Co4CuGa5(110) slab [P4/mmm], d_slab = 4.0 Å
functional: r²SCAN
surface formation energy: 1.26 J m-2

PdAuAl4(101) slab [P4/mmm], d_slab = 10.3 Å
functional: MACE-MPA-0 (machine-learned potential)
surface formation energy: 0.94 J m-2

GeTe2(110) slab [I-42d], d_slab = 6.2 Å
functional: SCAN
remark: doubtful: it includes the strain energy of another functional's geometry
surface formation energy: 0.26 J m-2

RhAg2Zn5(100) slab [I4/mmm], d_slab = 7.8 Å
functional: LDA
remark: doubtful: it includes the strain energy of another functional's geometry
surface formation energy: 1.78 J m-2

CsVCl6(110) slab [F-43m], d_slab = 10.6 Å
functional: HISS
remark: doubtful: it includes the strain energy of another functional's geometry
surface formation energy: 0.04 J m-2

CdS(010) slab [Pmmn], d_slab = 19.1 Å
functional: LDA
remark: doubtful: it includes the strain energy of another functional's geometry
surface formation energy: 0.35 J m-2

CdZn2S3(10-10) slab [P31m], d_slab = 5.8 Å
functional: PBEsol
surface formation energy: 0.46 J m-2

Ag2CdI4(101) slab [I-42m], d_slab = 17.0 Å
functional: PBEsol
surface formation energy: 0.11 J m-2

V3Se4 [P63/m], (0001) surface, 8.3 Å film
functional: r²SCAN
surface formation energy: 0.25 J m-2

wolframite InNbO4(001) slab, d_slab = 5.1 Å
functional: optB86b-vdW
remark: doubtful: it includes the strain energy of another functional's geometry
surface formation energy: 1.35 J m-2

ordered Hf0.5Zr0.5Ga(110) slab [I4_1md], d_slab = 6.8 Å
functional: PBEsol
surface formation energy: 1.84 J m-2

VMo6(0001) slab [R-3m], d_slab = 12.6 Å
functional: SevenNet-l3i5 (machine-learned potential)
surface formation energy: 3.41 J m-2

Zr4Al(110) slab [I4/m], d_slab = 19.8 Å
functional: r²SCAN
surface formation energy: 2.07 J m-2

La4Te3S [R-3m], (11-20) surface, 8.7 Å film
functional: PBEsol
surface formation energy: 0.85 J m-2

La4CoBi2(100) slab [I4/mmm], d_slab = 9.9 Å
functional: HISS
remark: doubtful: it includes the strain energy of another functional's geometry
surface formation energy: 0.73 J m-2

TiMnRhCo(110) slab [F-43m], d_slab = 8.4 Å
functional: AM05
remark: doubtful
surface formation energy: 2.43 J m-2

CoPt2Cu4(100) slab [Immm], d_slab = 5.3 Å
functional: MACE-MPA-0 (machine-learned potential)
surface formation energy: 1.67 J m-2

YC [C2/m], (010) surface, 8.7 Å film
functional: HSE06
remark: doubtful: it includes the strain energy of another functional's geometry
surface formation energy: 1.47 J m-2

Rh2Pt [I4/mmm], (100) surface, 4.1 Å film
functional: mBEEF
remark: doubtful: it includes the strain energy of another functional's geometry
surface formation energy: 2.23 J m-2

Mg2Y3In(11-20) slab [P-3m1], d_slab = 10.6 Å
functional: HSE06
remark: doubtful: it includes the strain energy of another functional's geometry
surface formation energy: 1.07 J m-2

ordered Ga0.4Al0.6P(100) slab [C2], d_slab = 12.9 Å
functional: HSE06
surface formation energy: 1.66 J m-2

In2Al [C2/c], (001) surface, 6.7 Å film
functional: r²SCAN
surface formation energy: 0.49 J m-2

PbF3(001) slab [Fm-3m], d_slab = 9.0 Å
functional: HSE06
surface formation energy: 0.16 J m-2

Y3Sn7 [Cmmm], (100) surface, 8.7 Å film
functional: LDA
remark: doubtful: it includes the strain energy of another functional's geometry
surface formation energy: 0.95 J m-2